Calculated properties

Crystal, System, Method, Remark, Transition level above valence band of monoclinic ZrO2 (+2/+1) [eV], Transition level above valence band of monoclinic ZrO2 (+1/0) [eV]
O vacancy near the interface of monoclinic ZrO2(001) on amorphous SiO2, "site bonded to 2 Zr atoms, 0.8 Å on the monoclinic ZrO2 side of interface 2", r2SCAN, one site in one model; the same calculation in HSE06 missed its lab check, 2.98, 3.67